Simulation summary

When a Ga atom (bonded to 4 O; 3.22 Å from the defect) at interstitial H (charge -1; as a hydroxyl; nearest metals Zn at 2.3 Å, Ga at 2.5 Å, In at 2.7 Å, In at 3.0 Å and Ga at 3.1 Å) in amorphous oxide with a metal composition of In:Ga:Zn = 2:3:1 is calculated with HSE06 on r²SCAN geometries (remark: such values missed their lab check; a learned potential made the glass; it may ionize in a larger cell; metals trap two of the electrons, and in HSE06 such forms are almost never as stable as charge +1; includes a lasting rearrangement of the glass), the C_Q (e²qQ/h) of ⁷¹Ga is 18.9 MHz.
When a Ga atom (bonded to 4 O; 3.92 Å from the defect) at an O vacancy holding one H (charge -1; as H on metal; the missing O was bonded to 4 Zn; nearest metals Zn at 1.8 Å, Zn at 1.8 Å, Zn at 2.0 Å, Zn at 2.2 Å and Ga at 3.1 Å) in amorphous Ga-Zn oxide (Ga:Zn = 1:2) is calculated with DFT (r2SCAN) (remark: such values missed their lab check; a learned potential made the glass; it may ionize in a larger cell; metals trap two of the electrons, and in HSE06 such forms are almost never as stable as charge +1), the C_Q (e²qQ/h) of ⁷¹Ga is 13.7 MHz and the quadrupolar asymmetry parameter ηQ is 0.70.
We ran DFT (r2SCAN) on a Ga atom (bonded to 5 O; to 4 O without the defect; 3.24 Å from the defect) at interstitial H (charge -1; as H on metal; nearest metals Ga at 1.6 Å, Ga at 1.8 Å, Ga at 2.8 Å, In at 3.0 Å and Ga at 3.2 Å) in amorphous oxide with a metal composition of In:Ga:Zn = 1:2:1 (remark: such values missed their lab check; a learned potential made the glass; usually not the lowest form at this charge; the sign means little, as η is near 1) and found that its C_Q (e²qQ/h) of ⁷¹Ga is 20.0 MHz and its quadrupolar asymmetry parameter ηQ is 0.97.
We ran DFT (r2SCAN) on a Ga atom (bonded to 5 O; 3.46 Å from the defect) at an O vacancy (charge +2; the missing O was bonded to 3 Ga; nearest metals Ga at 1.4 Å, Ga at 2.2 Å, Ga at 2.4 Å, Ga at 3.4 Å and Ga at 3.5 Å) in In-Ga-O in the amorphous phase (In:Ga at. ratio 1:5) (remark: such values missed their lab check; a learned potential made the glass; the structure isn't a minimum in HSE06; includes a lasting rearrangement of the glass) and found that its C_Q (e²qQ/h) of ⁷¹Ga is 21.3 MHz and its quadrupolar asymmetry parameter ηQ is 0.22.
We ran LAK on r²SCAN geometries on a Ga atom (bonded to 5 O; to 4 O without the defect; 2.39 Å from the defect) at an O vacancy holding two H (charge +2; as one H on metal and a hydroxyl; the missing O was bonded to 2 Ga and 1 Zn; nearest metals Ga at 1.8 Å, Ga at 1.9 Å, Zn at 2.6 Å, Ga at 2.9 Å and Ga at 3.7 Å) in amorphous oxide with a metal composition of In:Ga:Zn = 1:4:1 (remark: such values missed their lab check; a learned potential made the glass) and found that its C_Q (e²qQ/h) of ⁷¹Ga is -23.0 MHz.
When a Ga atom (bonded to 4 O; to 5 O without the defect; 2.50 Å from the defect) at an O vacancy (charge +2; the missing O was bonded to 2 Ga and 1 Zn; nearest metals Zn at 1.9 Å, Ga at 2.5 Å, Ga at 2.8 Å, Ga at 2.8 Å and Ga at 3.2 Å) in Ga-Zn-O in the amorphous phase (Ga:Zn at. ratio 2:1) is calculated with HSE06 on r²SCAN geometries (remark: such values missed their lab check; a learned potential made the glass; the sign means little, as η is near 1), the C_Q (e²qQ/h) of ⁷¹Ga is 6.5 MHz.
When a Ga atom (bonded to 4 O; 3.81 Å from the defect) at an O vacancy (charge +2; the missing O was bonded to 3 Ga; nearest metals Ga at 2.0 Å, Ga at 2.2 Å, Ga at 2.3 Å, Ga at 3.2 Å and In at 3.5 Å) in In-Ga-O in the amorphous phase (In:Ga at. ratio 1:1) is calculated with LAK on r²SCAN geometries (remark: such values missed their lab check; a learned potential made the glass), the C_Q (e²qQ/h) of ⁷¹Ga is -10.7 MHz.
We ran HSE06 on r²SCAN geometries on a Ga atom (bonded to 5 O; to 4 O without the defect; 3.47 Å from the defect) at an O vacancy (charge +2; the missing O was bonded to 3 Ga and 1 Zn; nearest metals Ga at 1.9 Å, Ga at 2.3 Å, Zn at 2.5 Å, Ga at 2.8 Å and Ga at 3.0 Å) in Ga-Zn-O in the amorphous phase (Ga:Zn at. ratio 5:1) (remark: such values missed their lab check; a learned potential made the glass; includes a lasting rearrangement of the glass) and found that its C_Q (e²qQ/h) of ⁷¹Ga is -8.9 MHz.
When a Ga atom (bonded to 4 O at 1.85 to 1.90 Å) in amorphous In-Ga oxide (In:Ga = 1:2) (defect-free, quenched sample 5) is calculated with DFT (r2SCAN) (remark: such values missed their lab check; a learned potential made the glass), the C_Q (e²qQ/h) of ⁷¹Ga is 16.2 MHz and the quadrupolar asymmetry parameter ηQ is 0.87.
We ran DFT (r2SCAN) on a Ga atom (bonded to 4 O; to 5 O without the defect; 2.32 Å from the defect) at an O vacancy (charge +2; the missing O was bonded to 2 In, 1 Ga and 1 Zn; nearest metals Zn at 2.3 Å, Ga at 2.3 Å, In at 2.4 Å, In at 2.4 Å and Zn at 3.7 Å) in InGaZnO4 quenched into the amorphous state at 3 K ps⁻¹ (remark: such values missed their lab check; a learned potential made the glass) and found that its C_Q (e²qQ/h) of ⁷¹Ga is 27.1 MHz and its quadrupolar asymmetry parameter ηQ is 0.38.
We ran LAK on r²SCAN geometries on a Ga atom (with a share of the trapped electrons; neighbours O at 1.87, 1.91, 1.96 and 1.99 Å; nearest metal Ga at 2.64 Å; 1.67 Å from the defect) at an O vacancy (charge 0; the missing O was bonded to 3 Ga; nearest metals Ga at 1.7 Å, Ga at 1.7 Å, Ga at 2.1 Å, Ga at 3.1 Å and Ga at 3.2 Å) in Ga2O3 in the amorphous state (remark: such values missed their lab check; a learned potential made the glass) and found that its C_Q (e²qQ/h) of ⁷¹Ga is 24.9 MHz and its quadrupolar asymmetry parameter ηQ is 0.71.
We ran DFT (r2SCAN) on a Ga atom (neighbours O at 1.81, 1.88 and 1.92 Å; H at 1.53 Å; nearest metal Zn at 2.75 Å; 1.53 Å from the defect) at an O vacancy with two H 2.1 and 4.1 Å away (charge +2; as one H on metal and a hydroxyl; the missing O was bonded to 1 In and 2 Ga; the metals nearest to the vacant site are Ga at 2.4 Å, In at 2.5 Å, Ga at 2.6 Å, In at 3.2 Å and In at 3.3 Å) in amorphous oxide with a metal composition of In:Ga:Zn = 3:2:1 (remark: such values missed their lab check; a learned potential made the glass) and found that its C_Q (e²qQ/h) of ⁷¹Ga is -33.5 MHz and its quadrupolar asymmetry parameter ηQ is 0.71.